DFT results

We ran r²SCAN on interstitial oxygen near the interface between amorphous ZrO₂ and the underlying amorphous Al₂O₃ (1.2 Å into the amorphous Al2O3 from interface 2, bonded to 1 Al + 1 O + 1 Zr at charge 0, bonded to 2 Al + 1 Zr at charge -2, Fermi level at the VBM of amorphous ZrO2, against O2 molecules) (remark: one site in one model; the defect moves or rebonds away from this site; not converged with the cell's size; its depth differs with its charge; not checked against measurements) and found that its E^f (q = -2) is 3.25 eV. We ran rev-vdW-DF2 on adsorbed ZrBr₂ on the Al-terminated ZrAl₃(110) slab in the D0₂₃ structure (remark: this method missed its lab check) and found that its E_form (ref. Zr(s), HBr(g), H₂(g)) is -4.13 eV.